Compound & Method & r2SCAN electronic dielectric constant \\
\hline
X2-Lu$_{2}$SiO$_{5}$ & r²SCAN & 3.36 \\